Formula & System & Theory & Remark & Result \\
\hline
amorphous InGaZnO₄ & O atom (bonded to 1 In and 2 Ga; 4.00 Å from the defect) at interstitial H (charge +1; as a hydroxyl; nearest metals Zn at 2.5 Å, Zn at 2.5 Å, In at 2.6 Å, Zn at 2.7 Å and Ga at 3.1 Å) & HSE06 on r2SCAN geometries & such values missed their lab check; a learned potential made the glass; includes a lasting rearrangement of the glass & quadrupole coupling C_Q of ¹⁷O 5.18 MHz \\
amorphous InGaZnO_x (In/Ga/Zn molar ratio 4/2/3) & In atom (with a share of the trapped electrons; neighbours O at 2.05, 2.16, 2.20, 2.31 and 2.42 Å; nearest metal Zn at 2.98 Å; 2.14 Å from the defect) at an O vacancy holding one H (charge -1; as H on metal; the missing O was bonded to 1 In, 1 Ga and 2 Zn; nearest metals In at 1.4 Å, In at 2.1 Å, In at 2.1 Å, Zn at 3.0 Å and Ga at 3.4 Å) & r2SCAN ΔSCF & not checked against measurements; a learned potential made the glass; metals trap two of the electrons, and in HSE06 such forms are almost never as stable as charge +1; without the cell's charged background, about 0.2 eV higher per unit of positive charge & core-level In 3d binding-energy shift (relative to its element's mean in the defect-free film) -0.49 eV \\
aminated monoclinic HfO₂(001), with 3.8 bridging NH₂ and 3.8 bridging OH per nm² & etch step *Hf + *OH + HF(g) + NH3(g) → *Hf-F + H2O(g) + NH3(g) (HF turning OH into H2O, with NH3 as the proton's relay), lateral cell area of 1.06 nm² & r2SCAN+rVV10 & not checked against measurements; other bonds change too; the surface is metastable, as it has a lower form & reaction energy (from the separated reactants to the separated products) -0.32 eV; reaction energy (from the separated reactants to the adsorbed products, before desorption) -1.90 eV; desorption energy of both gaseous products 1.58 eV \\
amorphous InGaZnO_x (In/Ga/Zn molar ratio 5/1/3) & In atom (bonded to 6 O; 3.97 Å from the defect) at an O vacancy holding one H (charge +1; as H on metal; the missing O was bonded to 1 Ga and 2 Zn; nearest metals Ga at 1.9 Å, Zn at 2.0 Å, Zn at 2.3 Å, In at 3.0 Å and Ga at 3.4 Å) & r²SCAN & such values missed their lab check, which had only other elements; a learned potential made the glass & quadrupole coupling C_Q of ¹¹⁵In -139 MHz; field-gradient asymmetry η 0.69 \\
single Cu adatom on Ru(0001) covered by one pseudomorphic Ir layer & - & r2SCAN+rVV10 & the added element's arrangement is assumed & distance to the nearest Ir atom (at the easiest hop's saddle) 2.43 Å; height above the clean surface's outermost atom (at the easiest hop's saddle) 1.98 Å; Bader charge (at the easiest hop's saddle) 0.29 e; magnitude of its Hirshfeld spin moment (at the easiest hop's saddle) 0.00 μB \\
asymmetric 55.9° tilt grain boundary about [110], (-1 1 11)/(-7 7 5) in bcc Mo & - & GGA-PBEsol & not checked against measurements & grain boundary energy 2.05 J/m² \\
gas-phase oxidative addition Ru(CH3)Cp(CO) + SiH2Cl2 → RuH(SiHCl2)(CH3)Cp(CO) & - & PBE0-D3(BJ)//ωB97X-D3(BJ) & the same calculation in ωB97M-V missed its lab check on transition metals' reaction enthalpies; the bond is only partly broken in the product & reaction enthalpy at 298 K -186.9 kJ/mol \\
t-Hf₀.₅Zr₀.₅O₂ (100) slab in vacuum (P42/nmc, 8 cation layers) & hkl relative to a 3.6 Å × 3.6 Å × 5.2 Å cell, alternating Hf and Zr cation planes, each surface covered with 2 H₂O per 37 Å² cell & one-shot HSE06 on r2SCAN+rVV10 orbitals and geometries & not checked against measurements; sensitive to the arrangement of H; the k-mesh can miss a band edge & electron affinity (from the bulk band edge, mean of both faces) 0.29 eV \\
a shorted capacitor of wurtzite Al0.67Sc0.33N (0001) between Pt(111) electrodes & 12 cation planes thick, ordered alloy with zigzag chains of the rarer cation, fcc Pt strained to fit the film, abrupt single-domain model & r2SCAN+rVV10 & not checked against measurements & out-of-plane zero-field polarization of the structure in the film's middle (counted from the layered hexagonal structure) 107.5 μC/cm²; electric displacement field in the film's middle 108.1 μC/cm²; out-of-plane strain in the film's middle (relative to the bulk at the same in-plane lattice) 0.1 %; mean out-of-plane polar cation-anion offset in the bulk 0.50 Å \\
a-SiO₂ with OH coverage of 4.1 nm⁻² & C atom (in a molecule with no bond to the surface; bonded to H and 2 C; one of 5 alike) of intact adsorbed SiPh(OMe)3, surface coverage 0.69 nm⁻² & r2SCAN ΔSCF on r2SCAN+rVV10 geometries & its lab check passed, but had no case like this; one small patch, and a learned potential made the glass; the surface is metastable, as it has a lower form & core-level C 1s binding energy (from the vacuum level of the adsorbate-free surface, calibrated to one measured line) 289.63 eV \\
monoclinic (P21/c) Hf0.5Zr0.5O2 with Ni on 9.38% of the cation sites and compensating vacancies on 4.69% of the O sites & stress-free, one quasi-random Zr15Hf14Ni3O61 cell & HSE06 & not checked against measurements & mean optical permittivity 4.29 \\
reaction acac* → CH3C(O)CC(CH3)O* + H* on Ru/Si-terminated CsCl-type RuSi(110) & acac: acetylacetonate & optB88-vdW//rev-vdW-DF2 & the same calculation in rev-vdW-DF2 missed its lab check & activation barrier from the adsorbed reactant 0.62 eV \\
NO on the mixed aluminum/iridium-terminated IrAl (110) surface & - & r2SCAN+rVV10//rev-vdW-DF2 & the same calculation in rev-vdW-DF2 missed its lab check on binding energies & harmonic free energy of adsorption at 10 Pa (200 °C) -0.83 eV; harmonic free energy of adsorption at 10 Pa (300 °C) -0.59 eV; harmonic free energy of adsorption at 10 Pa (400 °C) -0.35 eV \\
amorphous InGaZnO_x (In/Ga/Zn molar ratio 1/1/2) & Zn atom (bonded to 3 O; to 4 O without the defect; 1.84 Å from the defect) at an O vacancy (charge 0; the missing O was bonded to 1 In and 2 Zn; nearest metals In at 1.8 Å, Zn at 1.8 Å, Zn at 2.2 Å, Zn at 2.8 Å and In at 3.4 Å) & r²SCAN & not checked against measurements; a learned potential made the glass; with the core hole its sign may differ & initial-state Zn 1s binding-energy shift (relative to its element's mean in the defect-free film) 0.65 eV; initial-state Zn 1s binding-energy shift (relative to the same atom without the defect) 0.65 eV \\
stepped 4H-SiC(0001) surface with bilayer steps, H-terminated except at the reaction site & reaction SiH3* + H* → SiH2* + H2(g) (elimination from an adsorbed fragment; the group's H leaves with the other site's H, and its Si atom bonds to that site) at two neighbouring atoms of a step's edge (C-SiH3 and C-H), 2.62 nm² slab cell & transition-state theory on r2SCAN+rVV10 & not checked against measurements & log10 of the rate constant of crossing the barrier in s⁻¹ (from the start of the path, 1100 °C) 1.4; log10 of the rate constant of crossing the barrier in s⁻¹ (from the start of the path, 1350 °C) 3.3; log10 of the rate constant of crossing the barrier in s⁻¹ (from the start of the path, 1600 °C) 4.7 \\
Al(C₂H₅)₂* → Al(C₂H₅)* + C₂H₅* on Al-terminated Al₃Ta(110) & - & r2SCAN+rVV10//rev-vdW-DF2 & the same calculation in rev-vdW-DF2 missed its lab check; no saddle was found on the path; the top lies below the separated reactants or products & energy of the proposed path's top above the adsorbed reactant 0.09 eV \\